According to scalar-relativistic r2SCAN, an isolated neutral H–Lu atom pair (unrestricted formalism, lowest electronic state obtained) has a net number of unpaired electrons at 0.3 Å of 2, a net number of unpaired electrons at 0.35 Å of 2, a net number of unpaired electrons at 0.4 Å of 2, a net number of unpaired electrons at 0.45 Å of 2, a net number of unpaired electrons at 0.5 Å of 2 and a net number of unpaired electrons at 0.6 Å of 0.00.
At the transition-state theory on rev-vdW-DF2//r2SCAN+rVV10 level, bis(ethylbenzene)molybdenum adsorbed on clean Mo(110) surface (A = 1.12 nm² per cell) (remark: this method missed its lab check on desorption; a structure isn't fully relaxed; crowded by its periodic images; the adsorbed molecule has a nearly broken bond) shows an Arrhenius E_des for intact molecular desorption at 250 °C of 3.74 eV, a 150 °C rate constant for desorption as the intact molecule, as log10(k/s⁻¹) of -24.6, a 250 °C rate constant for desorption as the intact molecule, as log10(k/s⁻¹) of -16.1, a 350 °C rate constant for desorption as the intact molecule, as log10(k/s⁻¹) of -10.3 and a 450 °C rate constant for desorption as the intact molecule, as log10(k/s⁻¹) of -6.2.
According to ωB97M-V/C-PCM//B3LYP-D4, the aqueous cleavage of the Si-O bond of Si(OSiH3)(OH)2-OSiH3 (a cluster model of SiO2) by HF with H3PO4 (3 further explicit waters, etchant at 1 mol/L, its parts already together, associative path) (remark: this method missed its lab check) has a G(reactant complex) − G(separated reactants) at 25 °C of 31.9 kJ/mol, a relative Gibbs energy of TS1 (Si-F bond forming and H transfer, 25 °C, separated reactants taken as zero) of 67.4 kJ/mol, a free-energy difference at 25 °C (first intermediate, an adduct, minus separated reactants) of 56.4 kJ/mol, a G_rel of intermediate 2 (adduct, 25 °C, reference: reactants at infinite separation) of 49.6 kJ/mol, a free energy at 25 °C of the third activated complex (cleavage of the Si-O bond) with the separated reactants taken as zero of 45.8 kJ/mol and a Gibbs energy ΔG of the post-reactive complex relative to the reactants at infinite separation (25 °C) of 38.7 kJ/mol.
At the harmonic transition-state theory on rev-vdW-DF2 level, cyclo[CH(SiCl₃)CHCHCHCH]* -> (Cp)* + SiCl₃* on Co/Si-terminated CoSi₂(110) (remark: this method missed its lab check on barriers) shows a 200 °C forward rate constant, log10(k/s⁻¹) of -2.8, a 300 °C forward rate constant, log10(k/s⁻¹) of 0.3, a 400 °C forward rate constant, log10(k/s⁻¹) of 2.5, a log10 of the reverse rate constant in s⁻¹ at 300 °C, per site at unit coverages of -4.1 and a base-10 logarithm of the reactive sticking coefficient at 300 °C of -6.0.
According to r²SCAN, an O atom (bonded to 2 Ga and 1 Zn; 2.48 Å from the defect) at interstitial H (charge -1; as a hydroxyl; nearest metals Ga at 2.3 Å, In at 2.4 Å, In at 2.4 Å, Zn at 2.5 Å and Ga at 2.5 Å) in non-crystalline In–Ga–Zn oxide with [In]:[Ga]:[Zn] = 2:2:1 (remark: not checked against measurements; a learned potential made the glass; it may ionize in a larger cell; metals trap two of the electrons, and in HSE06 such forms are almost never as stable as charge +1; without the cell's charged background, about 0.2 eV higher per unit of positive charge; with the core hole its sign may differ) has an O 1s binding energy shift in the initial-state approximation, relative to the O mean in the pristine film of -0.23 eV and a change in the atom's initial-state O 1s binding energy on introducing the defect of 0.05 eV.
According to ωB97X-D3(BJ), the transition state for gas-phase ligand exchange between Rh(CH₂CHCH₂)₃ and BCl₃ to give Rh(CH₂CHCH₂)₂Cl and BCl₂CH₂CHCH₂ (step 1 of the 2-step singlet mechanism) has a Rh–C distance (bond broken in the reaction) of 2.20 Å, a Rh-C Mayer bond order (bond broken by the reaction) of 1.08, a B–Cl distance (bond broken in the reaction) of 1.90 Å, a B-Cl Mayer bond order (bond broken by the reaction) of 0.99, a Rh–Cl separation for the bond created by the reaction of 3.58 Å and a Rh–Cl Mayer BO (bond made in the reaction) of 0.08.
At the r2SCAN-D4//ωB97X-D3(BJ) level, the gas-phase dissociative ionization e⁻ + pyrrolidine → C4H8N⁺ (SMILES [CH]1CCCN1) + H + 2 e⁻ shows a reaction threshold energy from thermochemistry at 0 K of 8.98 eV.
According to r²SCAN, wurtzite-type AlN with lanthanum substituted on 25% of the cation sites (unstressed, one Al₃₆La₁₂N₄₈ SQS, uniform polarity inversion across the flat-layer hexagonal state) (remark: not checked against measurements) has a polarisation switching barrier of 319.7 meV per formula unit, a total energy change on polarization reversal with the dopant configuration frozen of 17.5 meV per formula unit and a Ps = ΔP/2 along the c axis of 115.2 μC/cm2.
According to r²SCAN, an unsupported 0.62-nm-thick nanosheet with (111) faces, made of cubic nickel disilicide (NiSi₂) (Fm3̄m) (6-atomic-layer slab, Si-terminated on both sides, unrelaxed spacing of 0.78 Å to the subsurface Ni layer, ordered O adlayer of 8 atoms/nm² on the top surface) has a DOS at EF per conductor atom of 0.265 states/(eV atom).
At the r2SCAN+rVV10 with HSE06 band edges level, the Sn(Sb) defect in zinc blende indium antimonide (remark: this method missed its lab check) shows a highest stable charge q of 0.00 e and a lower end of the stable charge-state range of -1 e.
At the rev-vdW-DF2 level, the AlCl₂* + CuI* → AlCl₂I* + Cu* step on the (001) surface of θ-CuAl₂ with Al termination (remark: this method missed its lab check; the saddle is only one stage's, and another may be higher; DFT didn't follow the whole path) shows an Ea relative to separately adsorbed reactants of 0.56 eV.
At the RPBE//r2SCAN+rVV10 level, the etch step (*O)3SiBr + HF(g) → (*O)2SiBrF + *OH (HF breaking the Si-O back bond) on hydroxylated (101) face of α-cristobalite (SiO₂) bearing 4.9 Q³ silanols per nm² (simulation cell of 1.63 nm²) (remark: r2SCAN+rVV10 missed its lab check on barriers) shows an activation barrier relative to the adsorbed reactants of 1.68 eV, a ΔE‡ measured from the separated reactants of 1.36 eV, an Ea,rev of 0.02 eV and an overall energy barrier (largest rise from any state to a later one) of 1.71 eV.
At the RPBE//r2SCAN+rVV10 level, initially bare anatase TiO2(101), after replacing 0.9 O per nm² by S (surface area of 1.16 nm² per cell) shows a vacuum-level shift ΔE_vac from the unmodified surface, with the slab-interior potential as reference of 0.18 eV.
According to PBE0-D3(BJ) on r2SCAN+rVV10 geometries, the reaction Si-O + H2O → Si-OH + H-O of one molecule with one Si-O bond in amorphous Al2SiO5 (at one 1.61 Å bond picked for a low transition state, with the attacked Si bonded to 4 O, and the leaving O to 1 Si and 1 Al at an angle of 122° to the bond) (remark: barely checked against measurements; a learned potential made the glass; other bonds change too; probably about 0.2 eV too low, to judge by coupled cluster on molecules; the search is unsure in glasses with a metal; includes the molecule's move from another atom, where it may react more easily; the attacked bond doesn't fully break) has a ΔE‡ relative to the molecule's lowest minimum beside the bond of 0.34 eV.
At the ωB97M-V//ωB97X-D3(BJ) level, the gas-phase dissociation TiF(NH3) → TiF + NH3 (remark: not checked against measurements; a ground state's spin is unsure) shows a bond dissociation energy at 0 K of 0.87 eV.
At the LAK on r2SCAN geometries level, SiGe (F-43m) with a substitutional antimony concentration of 1.5×10²¹ cm⁻³ (6.25% of the silicon sublattice) (atomically ordered alloy, neutral dopants on a regular lattice, r2SCAN cell of the dopant-free crystal, SOC off) (remark: the same calculation in HSE06 missed its lab check; the sampled k-points may miss some valleys) shows an EF − EV of 1.418 eV, a m*e,opt of 0.407 m₀ and a ħω_p of 2.23 eV.
According to rev-vdW-DF2, an ordered monolayer of the thiol C6H5F9S (R-SH → RS* + ½ H2, R = 1H,1H,2H,2H-perfluorohexyl) on bare Cu(111) surface (1-molecule cell, 3.04 molecules/nm²) (remark: not checked against measurements; without the metal adatoms that real thiolates bind) has a per-molecule reaction energy ΔEr (from the uncoated surface and gaseous reactant, ΔEr < 0 favorable) of -1.57 eV and a ΔE_rxn per unit area (vs uncoated surface + gas, negative if exothermic) of -4.8 eV/nm².
According to r²SCAN, an unsupported 0.84-nm-thick nanosheet with (110) faces, made of cubic ruthenium aluminide (RuAl) (Pm3̄m) (4 monolayers, 300 K, transport along [11̄0]) (remark: not checked against measurements; magnetic here, unlike the bulk, perhaps spuriously; functionals differ widely on its moments) has a ballistic-limit G/W (chemical potential shift Δμ = -0.2 eV) of 9.46 G₀/nm, a ballistic-limit G/W (chemical potential shift Δμ = -0.1 eV) of 9.63 G₀/nm, a ballistic-limit G/W (chemical potential shift Δμ = +0.1 eV) of 8.28 G₀/nm and a ballistic-limit G/W (chemical potential shift Δμ = +0.2 eV) of 8.10 G₀/nm.
At the ωB97X-D3(BJ) level, the transition state for gas-phase ligand exchange between TiF₄ and SiH₂Cl₂ to give TiClF₃ and SiH₂ClF (S = 0 pathway) shows a forming Si–F bond length of 1.79 Å and a MBO of the forming Si–F bond of 0.62.
At the r²SCAN level, an O atom (bonded to 3 Ga; to 2 Ga without the defect; 2.83 Å from the defect) at an O vacancy holding one H (charge -1; as H on metal; the missing O was bonded to 4 Ga; nearest metals Ga at 1.9 Å, Ga at 2.1 Å, Ga at 2.2 Å, Ga at 2.3 Å and Ga at 3.2 Å) in amorphous form of Ga₂O₃ (remark: such values missed their lab check; a learned potential made the glass; metals trap two of the electrons, and in HSE06 such forms are almost never as stable as charge +1) shows a ¹⁷O quadrupolar coupling constant C_Q of 5.51 MHz and an EFG asymmetry parameter η of 0.37.
According to transition-state theory on optB88-vdW//r2SCAN+rVV10 (no better than guessing on published processes), the initial uptake of MoO2Cl2 with no inhibitor on bare cubic TaN(100), distorted versus amorphous HfO2 with 6.7 OH per nm² (precursor at 10 Pa) (remark: r2SCAN+rVV10 missed its lab check on sticking probabilities; first steps on ideal surfaces, not a film's selectivity; one patch of a glass that a learned potential made; this approach missed its lab check on selectivity; uptake on TaN(100) may be too high) has a log₁₀ of the uptake selectivity ratio, TaN(100) over HfO₂, at 250 °C of 0.0, a log₁₀ of the uptake selectivity ratio, TaN(100) over HfO₂, at 400 °C of 0.0 and a log₁₀ of the uptake selectivity ratio, TaN(100) over HfO₂, at 550 °C of 0.1.
At the r2SCAN+rVV10 level, the reaction PH3(g) → PH2* + H* (dissociative adsorption) at the two atoms of one dimer (bare Si and bare Si) on clean Si(001)-(2×1) under +3.0% biaxial strain (A = 2.51 nm² per surface cell) (remark: not checked against measurements) shows an adsorption energy prior to reaction, negative for binding of -1.29 eV and a reaction energy relative to the separated reactants of -2.45 eV.
According to DD-RSH-CAM, Na on Al's site in ScAl7N8 (Cm) (an ordered alloy, on the 2a site with 4 N neighbours at a mean 1.91 Å) (remark: this charge state isn't settled) has a minimum Na–N interatomic distance in charge state +4 of 2.20 Å, a displacement of Na from the lattice site in charge state +4 of 2.01 Å, a minimum Na–N interatomic distance in charge state -1 of 2.18 Å, a displacement of Na from the lattice site in charge state -1 of 0.12 Å, a minimum Na–N interatomic distance in charge state -2 of 2.19 Å and a displacement of Na from the lattice site in charge state -2 of 0.05 Å.
According to r2SCAN+rVV10, SiHMe3 adsorbed on fluorinated α-Al2O3(0001), with 15.3 bridging F per nm² (adsorbed without dissociation, 0.73/nm²) (remark: not checked against measurements) has an adsorption energy E_ads (negative = exothermic) of -0.27 eV.
At the PBE0-D3(BJ)/SMD//B3LYP-D4 level, Si-Ge bond breaking by H2O in the water-solvated Si(GeH₃)F₂-GeH₃ cluster model of SiGe (associative pathway in pure water, 3 extra explicit H2O) (remark: this method missed its lab check; ωB97M-V's barriers for Ge and SiGe are far above those from measured etch rates) shows an effective activation Gibbs energy at 25 °C (maximum rise above the lowest preceding minimum, reactants included) of 61.9 kJ/mol and a log10 of the pseudo-first-order Eyring rate constant per bond in s⁻¹ at 25 °C in pure water of 1.9.
According to HSE06, the V(N) defect in zinc blende boron nitride (ground-state configuration in each charge state) (remark: not checked against measurements) has a ΔE^f (q = +1, EF = Ev, hydrostatic, ΔV/V0 = -1.5%) of -36 meV, a ΔE^f (q = +1, EF = Ev, hydrostatic, ΔV/V0 = +1.5%) of 26 meV, a ΔEf at -2% biaxial strain in the (001) plane, lowest-energy defect orientation, q = +1, EF = E_VBM of -7 meV, a ΔEf at +2% biaxial strain in the (001) plane, lowest-energy defect orientation, q = +1, EF = E_VBM of 203 meV, a change in defect formation energy at -1% strain under uniaxial stress along [110] for charge state +1, most favorable orientation, Fermi level at the VBM of 28 meV and a change in defect formation energy at +1% strain under uniaxial stress along [110] for charge state +1, most favorable orientation, Fermi level at the VBM of 55 meV.
According to rev-vdW-DF2, interstitial H in the Pd(100) subsurface (H in its lowest-energy position at 2.15–4.3 Å depth, 1.6 atoms nm⁻²) has a largest shift in a host atom's position of 0.06 Å and an elastic strain energy stored in the host lattice of 0.04 eV.
According to ωB97M-V//PBE0-D3(BJ), the gas-phase reaction Al(C2H5)3 → AlH(C2H5)2 + C2H4 (remark: this method missed its lab check on main-group barriers) has a one-step enthalpy of activation, 298 K of 123.7 kJ/mol.
According to ωB97M-V//ωB97X-D3(BJ), e + InCl(NH₂)₂ → NH₂ + InCl(NH₂)+ + 2e (dissociative ionization, gas phase) (remark: not checked against measurements) has a reaction threshold energy from thermochemistry at 0 K of 10.43 eV.
According to r2SCAN-D4/SMD//B3LYP-D4, the aqueous cleavage of the Si-H bond of Si(OSiH3)(SiH3)(OH)-H (a cluster model of silicon with oxygen) by OH⁻ (microsolvated by 3 extra waters, 1 mol/L etchant, associative route) (remark: this method missed its lab check; in ωB97M-V/SMD it lies below a neighboring minimum, so is no barrier from that side) has a Gibbs free energy of TS3 (H transfer) relative to the separated reactants at 25 °C of -8.9 kJ/mol.
According to HSE06 on r2SCAN geometries, an O atom (neighbours Ga at 1.83 Å (which has 3 O), Ga at 1.91 Å (4 O), Zn at 2.09 Å (5 O); 2.64 Å from the defect) at an O vacancy (charge +1; the missing O was bonded to 1 Ga and 2 Zn; nearest metals Ga at 1.8 Å, Zn at 1.8 Å, Zn at 1.8 Å, Zn at 3.1 Å and Zn at 3.4 Å) in amorphous Ga-Zn-O with Ga:Zn = 1:5 (remark: not checked against measurements; a learned potential made the glass; this form is never the stable one in HSE06) has a ¹⁷O Fermi contact term of -61.4 MHz, a smallest-magnitude ¹⁷O A-tensor principal component of -48.5 MHz, a principal ¹⁷O hyperfine coupling constant of intermediate magnitude of -48.9 MHz and a ¹⁷O hyperfine principal value (largest in magnitude) of -86.7 MHz.
According to r²SCAN, a Zn atom (bonded to 4 O; 3.71 Å from the defect) at an O vacancy holding one H (charge -1; as H on metal; the missing O was bonded to 2 In and 2 Zn; nearest metals Zn at 1.8 Å, In at 2.0 Å, In at 2.3 Å, Zn at 2.4 Å and Zn at 3.3 Å) in amorphous In-Zn-O with In:Zn = 1:3 (remark: such values missed their lab check; a learned potential made the glass; it may ionize in a larger cell; metals trap two of the electrons, and in HSE06 such forms are almost never as stable as charge +1; the sign means little, as η is near 1) has a zinc-67 quadrupolar coupling C_Q of -27.9 MHz and an EFG asymmetry parameter η of 0.91.